Calculated properties

With HISS, we obtain for the (Ti_In + V_In) complex in cubic indium(III) oxide (on the In site with 6 O neighbours at a mean 2.18 Å and the In site with 6 O neighbours at a mean 2.19 Å, net spin 2 μB at charge +2 and 1 μB at charge +1) (remark: the same atoms are lower as another defect; such values missed their lab check) an E_rel (q = +2, from the q = +1 geometry) of 1.19 eV, a S_HR in charge state +2, from the geometry of charge state +1 of 37, an effective phonon frequency ħΩ for charge state +2 in the +2/+1 configuration coordinate diagram of 29 meV, an E_rel (q = +1, from the q = +2 geometry) of 1.27 eV, a S_HR in charge state +1, from the geometry of charge state +2 of 36 and an effective phonon frequency ħΩ for charge state +1 in the +2/+1 configuration coordinate diagram of 32 meV.

Calculations on interstitial Cd diffusion in zirconium diboride [P6/mmm, hexagonal] with PBEsol on r2SCAN geometries (remark: not checked against measurements) yield a ΔE (true interstitial − most stable form, on a host atom's site) of 4.49 eV.

With HSE, we obtain for the point defect Laᵢ in cubic yttria (in the lowest form on its migration path) (remark: not checked against measurements) a lowest eigenvalue of the elastic dipole tensor in charge state +3, with the Fermi level at the VBM (positive for lattice expansion) of 16.7 eV, a second-largest principal value of the elastic dipole tensor P_ij at q = +3 with the Fermi level at the valence band edge (positive sign for expansion) of 17.0 eV and a largest principal value of the elastic dipole tensor in charge state +3 with the Fermi level at the VBM (positive for lattice expansion) of 17.0 eV.

Calculations on a regular Al-O bond near the interface of Al₂SiO₅ on GaN(0001) (1.1 Å into the amorphous Al2SiO5 from interface 2, the N face, (000-1), of GaN against Al2SiO5, total charge 0, reaction: Al-O + H2 → Al-H + H-O) with r2SCAN+rVV10 (remark: one path at one site in one model; the bonds that change differ from those named; not checked against measurements) yield an E_IS relative to neutral site + H₂(g) of 1.40 eV and a relative energy of the transition state (zero: separated neutral site and H₂ gas molecule) of 2.68 eV.

Calculations on the (B_Ga + Liᵢ) complex in wurtzite gallium(III) nitride (charge +1, Cs symmetry, local vibrational mode: the highest of 9) with r²SCAN yield a harmonic wavenumber ν̃ of 864 cm⁻¹, an ω_harm (⁶Li substituted for ⁷Li at the defect Li) of 867 cm⁻¹, a harmonic wavenumber ν̃ after ¹¹B → ¹⁰B isotope substitution of the defect boron atom of 892 cm⁻¹ and a harmonic LVM frequency for ¹⁵N instead of ¹⁴N at one nitrogen located 1.58 Å from the defect boron of 860 cm⁻¹.

With PBE0-D3(BJ)//ωB97X-D3(BJ), we obtain for the product complex of the gas-phase ligand exchange MoF5 + TiCl4 → MoClF4 + TiCl3F (doublet) (remark: not checked against measurements) an enthalpy minus the summed enthalpies of the isolated reactants, all at 298 K of -52.8 kJ/mol.

With r2SCAN with semicore states, we obtain for an O atom (bonded to 3 In and 1 Zn at 1.96 to 2.25 Å) in amorphous In-Ga-Zn-O (In:Ga:Zn = 1:1:2) (defect-free, quenched sample 8) (remark: such values missed their lab check; a learned potential made the glass; the sign means little, as η is near 1) an electric quadrupole coupling constant C_Q of the O-17 nucleus of -1.39 MHz.

Calculations on an O atom (neighbours Zn at 2.03 Å (which has 4 O), In at 2.09 Å (4 O), In at 2.11 Å (5 O); 2.53 Å from the defect) at an O vacancy holding one H (charge +1; as H on metal; the missing O was bonded to 2 In and 1 Zn; nearest metals Zn at 1.8 Å, In at 2.0 Å, In at 2.3 Å, In at 3.2 Å and Zn at 3.5 Å) in amorphous oxide of In and Zn in the atomic ratio 1:2 with LAK on r2SCAN geometries (remark: such values missed their lab check; a learned potential made the glass; the sign means little, as η is near 1) yield an electric quadrupole coupling constant C_Q of the O-17 nucleus of -5.11 MHz and an EFG asymmetry parameter η of 0.94.